DFT results

LiZr2N3 (C2/m); DFT (r2SCAN); density: 5.45 g/cm³; energy above competing phases: 44 meV/atom; cohesive energy: 6.20 eV/atom
Ag16In15CmSe16S16 (P2); r2SCAN+rVV10; density: 5.47 g/cm³; energy above competing phases: 27 meV/atom; cohesive energy: 3.48 eV/atom
CuNaSe (No. 194); DFT (r2SCAN); density: 4.60 g/cm³; energy above competing phases: 25 meV/atom; cohesive energy: 3.23 eV/atom
TaV3C (Pnma); DFT (r2SCAN); density: 9.47 g/cm³; energy above competing phases: 41 meV/atom; cohesive energy: 6.29 eV/atom; states at Fermi level: 0.55 per eV per atom
W₂Ta₃IrCN₃ (No. 25); DFT (PBEsol); density: 16.78 g/cm³; energy above competing phases: 78 meV/atom; states at Fermi level: 0.19 per eV per atom
Co3O4 (Fd-3m); r2SCAN+U; density: 6.05 g/cm³; vs measured: density 6.04 g/cm³ (spinel, X-ray)
Al₃Au₂AgTi₃ (No. 63); DFT (r2SCAN); density: 7.88 g/cm³; cohesive energy: 4.06 eV/atom; states at Fermi level: 0.659 per eV per atom
HfW8 (I4/mmm); DFT (r2SCAN); density: 18.63 g/cm³; energy above competing phases: 48 meV/atom; cohesive energy: 7.80 eV/atom; states at Fermi level: 0.33 per eV per atom
Al₈Co₈Sr₂Na (No. 123); DFT (r2SCAN); density: 4.66 g/cm³; energy above competing phases: 120 meV/atom; cohesive energy: 4.08 eV/atom; states at Fermi level: 0.35 per eV per atom
PtBa₃O₄ (No. 25); DFT (r2SCAN); density: 7.49 g/cm³; cohesive energy: 5.23 eV/atom
YSc3Hf5Ge8Se24 (Cm); DFT (r2SCAN); density: 5.58 g/cm³; energy above competing phases: 41 meV/atom; cohesive energy: 4.52 eV/atom
TiCl₂F₂ (No. 88); DFT (r2SCAN); density: 2.32 g/cm³; energy above competing phases: 11 meV/atom; cohesive energy: 4.54 eV/atom